Simulation summary

CH₃C(CH₃)NCCH₃(a) → CH₃C(CH₃)N(a) + CH₃C(a) at the Al-terminated NiAl(100) surface; rev-vdW-DF2 (remark: a structure isn't fully relaxed); TS C···N distance (bond cleavage): 1.84 Å; absolute value of the transition-state imaginary frequency, frozen slab: 353 cm-1; q_Bader(ads) at the TS: -2.19 e; E_ZPE(TS) − E_ZPE(IS): -0.08 eV
the reaction CNH* → NH* + C* on Al/Ru-terminated RuAl(110); rev-vdW-DF2; TS C···N distance (bond cleavage): 1.81 Å; absolute value of the transition-state imaginary frequency, frozen slab: 481 cm-1; q_Bader(ads) at the TS: -1.54 e; E_ZPE(TS) − E_ZPE(IS): -0.01 eV
elementary step CNH₂* → NH₂* + C* on an Mo/Si-terminated tetragonal MoSi₂(110) slab; rev-vdW-DF2; TS C···N distance (bond cleavage): 2.22 Å; absolute value of the transition-state imaginary frequency, frozen slab: 361 cm-1; q_Bader(ads) at the TS: -2.14 e; E_ZPE(TS) − E_ZPE(IS): -0.12 eV
CH₃N(CH)CH₂(a) → CH₃NCH₂(a) + CH(a) at the Al-terminated Ni₂Al₃(101̄1) surface; rev-vdW-DF2; TS C···N distance (bond cleavage): 2.33 Å; absolute value of the transition-state imaginary frequency, frozen slab: 360 cm-1; q_Bader(ads) at the TS: -2.58 e; E_ZPE(TS) − E_ZPE(IS): -0.11 eV